First-principles data

GaAlAs2 (P3m1), Si substituting for Al, under -0.8% of biaxial strain in the (0001) plane, 1 in 9; PBEsol; a-axis length: 3.979 angstrom; c: 6.627 angstrom; average of the 4 shortest interatomic distances from the doping site: 2.396 angstrom; change in average atomic volume: 0.006 %
GaAl2As2Sb (P3m1, No. 156); r2SCAN; a-axis length: 4.132 angstrom; c: 10.15 angstrom
Ge2Si (P21/m), B substituting for Si, 1 in 8; PBE; a-axis length: 3.926 angstrom; cell parameter along the b axis: 6.520 angstrom; c: 10.40 angstrom; average of the 4 shortest interatomic distances from the doping site: 2.142 angstrom; change in average atomic volume: -3.693 %
Hf4ZnSn (C2/m); PBEsol; a-axis length: 10.63 angstrom; cell parameter along the b axis: 3.643 angstrom; c: 6.575 angstrom; density: 12.29 g/cm3; mean nearest-neighbour (NN) spacing: 2.912 angstrom; conventional-cell β: 107.7 °
Ti5Si3 (P63/mcm), Ge substituting for Si, 1 in 12; PBEsol; a-axis length: 7.408 angstrom; c: 5.077 angstrom; average of the 11 shortest interatomic distances from the doping site: 2.719 angstrom; change in average atomic volume: 0.345 %
ordered Ga0.75Al0.25N (P3m1, No. 156); PBEsol; a-axis length: 3.165 angstrom; c: 10.29 angstrom
Na2ZnHfO4 (C2/m, No. 12); r2SCAN; a-axis length: 10.89 angstrom; cell parameter along the b axis: 3.145 angstrom; c: 5.449 angstrom; density: 6.375 g/cm3; mean nearest-neighbour (NN) spacing: 2.171 angstrom; conventional-cell β: 98.88 °
ordered YGa0.5In0.5N2 (R-3m, No. 166); r2SCAN; a-axis length: 3.355 angstrom; c: 31.47 angstrom